Calculated properties

ordered W0.75Mo0.25Ru3 in Pmm2, no. 25, neutral boron interstitial, cell size N_atoms = 32 by r2SCAN+SOC => electronic density of states near the Fermi level (within about 0.4 eV) 0.844 states/eV per atom
Ge7C in Pm, no. 6, gallium incorporated on the germanium sublattice (site 3 of 7), 1-in-28 replacement by DFT-PBEsol => electronic density of states near the Fermi level (within about 0.4 eV) 0.142 states/eV per atom
MnNaSi2O6 in C2/c, no. 15, tin incorporated on the manganese sublattice, 1-in-4 replacement by DFT-PBEsol (remark: doubtful: the cell isn't fully relaxed) => substitutional energy 0.2 eV
Ga5P2AsSb2 in C2, no. 5, silicon incorporated on the phosphorus sublattice (site 1 of 2), 1-in-6 replacement by DFT-HSE06 => calculated widest band gap in the vicinity of the Fermi level 0.797 eV, calculated energy of the lowest unoccupied state relative to the highest occupied state 0.000 eV
Sb6S2Te7 in C2/m, (100) surface, 8.3 Å film by DFT-PBEsol => E_vac − E_CBM 4.3 eV
Sr4Rh2Au2CN in I4/mmm by HISS+SOC => calculated band gap 0.0 eV
Ga2AuPdCa, film, in (100) orientation,, thickness ≈ 8 Å, indices referred to the ordered cell, Cu substituted for the outermost Au by DFT-PBEsol => mean nearest-neighbour (NN) spacing 2.581 Å, z_max − z_min of the atomic positions 6.437 Å, d_NN between a substituted site and the rest of the film 2.439 Å
GaFe5V4 in P4/mmm, no. 123 by DFT-PBEsol => atomic volume 11 Å³/atom
Mg3S2Se(010) slab in Immm, no. 71, slab thickness = 10.6 Å by r2SCAN+D4 (remark: doubtful: it includes the strain energy of another functional's geometry) => specific surface energy 0.6 J/m2
InAgSe2 in R-3m, no. 166, tin incorporated on the indium sublattice, 1-in-7 replacement by OFR2 => electronic density of states near the Fermi level (within about 0.4 eV) 0.268 states/eV per atom
PtK2I2Br2 in Cmmm, no. 65 by MACE-MPA-0+D3(BJ) (machine-learned potential) => isotropic shear modulus μ (Hill approximation) 7.53 GPa, Young's modulus (Voigt–Reuss–Hill average) 18.48 GPa, highest Gamma-point phonon wavenumber of the calculated cell 220.5 cm^-1, excess enthalpy over a mechanical mixture of P4/mmm K2PtBr4 and P4/mmm K2PtI4 -8.430 meV/atom, Hill-averaged Poisson ratio 0.227, longitudinal wave speed c_L in a polycrystal 2.180 km s⁻¹
Cs4RhO4 in C2/m by r2SCAN+rVV10 => maximum local spin moment 1.460 Bohr magnetons
YGaI4 in C2/m, sheet, 2 layers by TASK => E_vac − E_CBM 3.2 eV
Hf4Zr2C3N3 in Pmm2, neutral Hf vacancy (site 1 of 4), 24-atom cell by DFT-r2SCAN => mean outward relaxation of the nearest neighbours around the defect 0.110 Å, largest displacement of a host atom 0.138 Å
VTi2O6 in C222, no. 21 by HISS => maximum local spin moment 0.776 Bohr magnetons
ordered Hf0.25Zr1.75O in Cm, no. 8 by DFT-r2SCAN => electronic density of states near the Fermi level (within about 0.4 eV) 0.433 states/eV per atom, isotropic shear modulus μ (Hill approximation) 105.0 GPa, Young's modulus (Voigt–Reuss–Hill average) 260.5 GPa, excess enthalpy over a mechanical mixture of Pnnm Zr2O and Pnnm Hf2O 0.732 meV/atom, Hill-averaged Poisson ratio 0.240, longitudinal wave speed c_L in a polycrystal 6.311 km s⁻¹
LaCoIrGe2 in I-4m2, (100) surface, 4.1 Å film by r2SCAN+rVV10 => electron work function 4.0 eV
SnPo(110) slab in F-43m, no. 216, slab thickness = 10.2 Å by DFT (LDA) => ionization potential (IP) 5.0 eV
Pt4Rh3Ru2(100) slab in C2/m, no. 12, slab thickness = 10.9 Å by DFT-r2SCAN => specific surface energy 2.9 J/m2
Y3Zn2Si4 in C2/m by DFT-PBEsol => elastic Debye temperature θ_D 473.1 K
SrAgBi in P4/nmm, (001) surface, 7.5 Å film by TASK => ionization potential (IP) 1.9 eV
Sc4C2SbP in P-6m2, Sn substituting for Sb, 1 in 4 by DFT-r2SCAN => electronic density of states near the Fermi level (within about 0.4 eV) 0.207 states/eV per atom
AuCoLa2C in P4/mmm, no. 123 by DFT (LDA) => electronic density of states near the Fermi level (within about 0.4 eV) 0.641 states/eV per atom
Ga2Sr2BaSi2, film, in (010) orientation,, thickness ≈ 12 Å, indices referred to the ordered cell, La substituted for the outermost Ba by DFT-r2SCAN => electronic density of states near the Fermi level (within about 0.2 eV) 0.491 states/eV per atom